compound & space group & system & theory & remark & result \\
\hline
reaction Ir(CH2CHCHCH2)(Cp)* → Ir(CH2CHCHCH2)* + (Cp)* on Ir(111) precovered with 5.6 CO per nm² & - & periodic surface cell of 1.61 square nanometres & RPBE//rev-vdW-DF2 & the saddle is mainly another motion than the bond's breaking; the clean surface's value is doubtful & E$_{TS}$(covered) − E$_{TS}$(clean), both relative to the gas phase 0.84 eV \\
cation-codoped polar orthorhombic HfO$_2$ containing Y (6.25% of cation sites) and P (6.25% of cation sites) & - & zero external stress, single Hf$_{28}$Y$_2$P$_2$O$_{64}$ SQS cell, lowest-lying free (unconstrained) switching path found, 32-f.u. cell & LDA & not checked against measurements; the path passes a structure below both polar states & ferroelectric switching barrier 10.2 meV per formula unit \\
gaseous HfCpMe3 & - & name: (cyclopentadienyl)trimethylhafnium & binary-encounter-Bethe (BEB) theory on G0W0 levels//ωB97X-D3(BJ) & not checked against measurements & electron collisional ionisation rate coefficient in a Maxwellian plasma with kT_e = 2 eV 1e-15 m³/s; electron collisional ionisation rate coefficient in a Maxwellian plasma with kT_e = 3 eV 7.2e-15 m³/s; electron collisional ionisation rate coefficient in a Maxwellian plasma with kT_e = 5 eV 4.3e-14 m³/s; electron collisional ionisation rate coefficient in a Maxwellian plasma with kT_e = 10 eV 2.1e-13 m³/s \\
hydroxylated (101) face of α-cristobalite SiO$_2$ with 4.9 OH nm⁻² present as single silanols & - & band of the Hf-Cl stretch of Cl bonded to Hf (2 modes per cell) at the reacting site after the step O-HfCl3* + H2O2 → O-HfCl2(OOH)* + HCl (earlier: HfCl4 binds at O-H and loses Cl as HCl), slab model with a cell area of 1.6 nm² & rev-vdW-DF2 & the product may have lower forms & d$_{avg}$ of the bonds involved in the stretching mode 2.375 Å \\
F/NH-terminated β-Si$_3$N$_4$(0001) (6.0 F/nm², 6.0 NH/nm²) & - & etch step (*N)2SiF2 + CH3F(g) → (*N)SiF3 + *N(CH3) (CH3F breaking the Si-N back bond; once the site has reacted with 1 HF; the site also has a dative bond to *NH2), lateral cell size: 1.50 nm² & RPBE//r²SCAN+rVV10 & r2SCAN+rVV10 missed its lab check on barriers & ΔE‡ relative to the adsorbed reactants 2.82 eV; energy of the transition state with respect to the infinitely separated reactants 2.85 eV; energy barrier for the reverse reaction 1.60 eV; overall activation barrier ΔE‡ (largest uphill difference between any state and a subsequent one) 2.85 eV \\
HfSiO4 & I41/amd & F on O's site next to Y on Hf's site, charge +1, spin 1/2, about Cs symmetry & HSE06 & - & net unpaired spin on all fluorine atoms combined 0.00 electrons; net unpaired spin on all hafnium atoms combined -0.01 electrons; net unpaired spin on all oxygen atoms combined 1.04 electrons; net unpaired spin on all silicon atoms combined -0.02 electrons; net unpaired spin on all yttrium atoms combined -0.01 electrons \\
ordered Hf$_{0.5}$Zr$_{0.5}$O$_2$ & Pc & complex of gallium incorporated on the hafnium sublattice and tungsten incorporated on the hafnium sublattice, ordered alloy, lowest-energy configuration for each charge state & HSE06 & not checked against measurements & relaxation volume ΔV$_{rel}$ of the -1 charge state, Fermi energy at the valence band edge -3.2 Å^3; relaxation volume in charge state -1 with the Fermi level at the conduction band minimum -4.9 Å^3 \\
tetragonal PbTiO3 & P4mm & Ir on Pb's site, with the pure elements as reservoirs & rev-vdW-DF2 with HSE06 band edges & not checked against measurements & formation energy with the Fermi level at midgap 3.44 eV; ground-state defect charge for E$_F$ − E$_V$ = E$_g$/2 -1 e \\
amorphous multicomponent oxide with In, Ga and Zn cations in a mole ratio of 10:1:1 & - & O atom (bonded to 4 In at 2.13 to 2.30 Å), quenched, defect-free, sample ID 6 & r²SCAN with semicore states & such values missed their lab check; a learned potential made the glass & ¹⁷O quadrupole coupling constant (C_Q) -1.27 MHz \\
Si0.5Ge0.5(100), with OH on each dimer's Si and H on its Ge, on alternate sides of the row & - & reaction O-H* + SiH3(NiPr2) → O-SiH3* + HNiPr2 (first ligand exchange), 1.22 nm² cell & RPBE//r²SCAN+rVV10 & r2SCAN+rVV10 missed its lab check on barriers; one random arrangement of the alloy & forward reaction barrier from the adsorbed state 0.30 eV; E$_{TS}$ − E(separated reactants) 0.68 eV; activation energy of the reverse reaction starting from the adsorbed products 1.00 eV; overall reaction barrier, maximum energy rise from any state to a subsequent state, including product desorption 0.68 eV \\
cubic BAs & F-43m & interstitial Ti, charge +1, 3 unpaired electrons, no free-carrier scattering, 1e20 defects/cm³ & HSE06 (partly with r²SCAN force constants) + T-matrix and Boltzmann transport & the same calculation in r2SCAN missed its lab check on dopants that give free carriers; leaves out scattering by the defect's spin or reorientation & κ$_{lat}$ at 300 K with boundary scattering (L = 20 nm) 15.8 W/(m K); κ$_{lat}$ at 300 K with boundary scattering (L = 100 nm) 35.7 W/(m K); κ$_{lat}$ at 300 K with boundary scattering (L = 1000 nm) 70.4 W/(m K) \\
rock-salt MgO & - & complex of boron incorporated on the magnesium sublattice and scandium incorporated on the magnesium sublattice, charge +1, spin 1/2, about Cs symmetry, nucleus: O with 1 B at 1.53 Å and 5 Mg at 2.09 to 2.40 Å, 1.53 Å from the atom with the most spin, mean of 2 alike & HSE06 & - & site-projected net spin of p character (PAW sphere) 0.020 electrons \\
non-crystalline Si$_2$N$_2$O with 1.7 NH$_2$, 3.4 OH and 3.4 NH terminations per nm² & - & surface N atom (bonded to 2 H and Si, and to Hf of the adsorbate; level with the adsorbate-free surface's top heavy atom; one of 2 alike) beside intact adsorbed HfCl4, adsorbate coverage of 0.85 per nm² & PBEsol ΔSCF on r²SCAN+rVV10 geometries & its lab check passed, but had no case like this; one small patch, and a learned potential made the glass; the surface is metastable, as it has a lower form & N 1s BE (vs. E$_{vac}$ of the adsorbate-free surface, one-point calibration to experiment) 404.34 eV; N 1s binding energy shift relative to the substrate peak 2.05 eV \\
wurtzite GaN & P63mc & B on Ga's site next to Ca on Ga's site, charge 0, spin 1/2, about Cs symmetry, nucleus: N with 3 Ga at 1.96 Å, with the most spin & DD-PBE0 on HSE06 geometries & - & ¹⁴N Fermi contact hyperfine constant 28.8 MHz; nitrogen-14 anisotropic hyperfine parameter (A∥ − a)/2 37.1 MHz; quadrupolar coupling constant C$_Q$ for nitrogen-14 4.25 MHz; site spin magnetisation (Voronoi-cell integration) 0.815 electrons \\
Ta(110)/w-ZnO(0001)/Ta(110) capacitor in short circuit & - & d = 8 cation planes, bcc Ta strained onto the film lattice, single-domain state & RPBE on r²SCAN+rVV10 geometries & not checked against measurements; an electrode reconstructed; an interface reacted; a band edge is near the Fermi level in r2SCAN+rVV10, so carriers may spill into the film & out-of-plane electric field E$_z$ inside the film (negative if antiparallel to P) 3.1 MV/cm \\
polar orthorhombic (Pca21) Hf0.5Zr0.5O2 with Y on 12.5% of the cation sites and compensating vacancies on 3.12% of the O sites & - & (001) film at +2% biaxial strain, one quasi-random Hf14Zr14Y4O62 cell, lowest unconstrained path found for polarization reversal in 32 formula units & r²SCAN+rVV10 & - & volume per cation site at the transition state 35.13 Å^3; computed band gap E$_g$ (at the transition state) 4.33 eV \\
amorphous In-Ga-Zn oxide (In:Ga:Zn = 1:1:4) & - & In atom (bonded to 5 O at 2.08 to 2.28 Å), defect-free, quenched sample 6 & LAK on r²SCAN geometries & such values missed their lab check, which had only other elements; a learned potential made the glass & C_Q (e²qQ/h) of ¹¹⁵In 177 MHz \\
Ni$_2$Al$_3$ & P-3m1 & platinum diffusing by the vacancy mechanism, substitutional on the Ni site, paired with V_Ni & optB86b-vdW on r²SCAN geometries & the same calculation in r2SCAN missed its lab check & diffusion activation energy at constant vacancy concentration 2.47 eV \\
one adsorbed indium atom at a step with a triangular microfacet (B type) on the (111) surface of rhodium & - & - & r²SCAN+rVV10 & this method missed its lab check on metal adatoms; the slab's magnetism may be an artefact & adatom adsorption energy at the lower step edge, referenced to the isolated atom (negative if bound) -4.512 eV \\
Al$_2$Sc & Fd-3m & free-standing (111) slab, 1.09 nm thick,, [10-1] transport at 300 K, 9 atomic layers, two Al-terminated surfaces with an as-cut outer Al–Sc interlayer distance of 1.64 Å & PBEsol on rescaled r²SCAN geometries & not checked against measurements & ballistic-limit G/W 7.55 G₀/nm; ballistic conductance per unit cross-sectional area 0.538 ×10¹⁵ S/m²; bulk-normalized ballistic conductance per area 0.987; σ/σ$_{bulk}$ (same constant τ) 0.952 \\
•Ge≡Ge3 defect near the GeO$_2$/Ge(001) interface & - & 1.5 Å into the Ge from interface 2, total charge -1, reaction: Ge-H + H in a bond of the channel → bare Ge + H2 & HISS & one path at one site in one model; the bonds that change differ from those named; may include a change elsewhere in the stack; not checked against measurements & energy of the initial state relative to the neutral dangling bond alone, H2 in the gas and an electron at the conduction edge of Ge -0.39 eV; energy of the transition state relative to the neutral dangling bond alone, H2 in the gas and an electron at the conduction edge of Ge 1.29 eV \\
glassy Ga$_2$O$_3$ & - & Ga atom (bonded to 4 O; 3.92 Å from the defect) at interstitial H (charge -1; as H on metal; nearest metals Ga at 1.5 Å, Ga at 2.6 Å, Ga at 2.6 Å, Ga at 2.7 Å and Ga at 3.4 Å) & r2SCAN & such values missed their lab check; a learned potential made the glass; usually not the lowest form at this charge & quadrupole interaction constant C_Q of the ⁷¹Ga nucleus -13.3 MHz; quadrupolar asymmetry parameter η$_Q$ 0.36 \\
monoclinic HfO2 & P21/c & F on O's site next to La on Hf's site, charge +1, spin 1/2, on the O site with 3 Hf at a mean 2.08 Å, about C1 symmetry, nucleus: F with 2 Hf at 2.08 to 2.23 Å and 1 La at 2.32 Å, part of the defect, 3.11 Å from the atom with the most spin & DD-PBE0 on HSE06 geometries & - & isotropic ¹⁹F hyperfine coupling constant -0.06 MHz; anisotropic ¹⁹F hyperfine constant b (A∥ = a + 2b) 1.30 MHz; site spin magnetisation (Voronoi-cell integration) 0.000 electrons \\
elementary step CH$_3$CH(CH$_3$)OH* → CH$_3$CH(CH$_2$)OH* + H* on CH$_2$CHCHCH$_2$-covered Ru(0001) with 2.0 preadsorbed CH$_2$CHCHCH$_2$ per nm² & - & periodic surface cell of 1.02 square nanometres & r²SCAN+rVV10//rev-vdW-DF2 & the same calculation in rev-vdW-DF2 missed its lab check on clean surfaces' barriers; any barrier to entering the layer is left out & transition-state energy relative to the gas-phase reactant -0.05 eV \\